First-principles data

Task: estimate the DD-PBE0 on HSE06 geometries result for Pt(Si)–As(Si) in diamond cubic silicon (charge 0, spin 1/2, about Cs symmetry, nucleus: Si with 1 Pt at 2.33 Å and 3 Si at 2.33 to 2.40 Å, 2.33 Å from the atom with the most spin, mean of 2 alike).
Answer: Voronoi spin population of the atom 0.144 electrons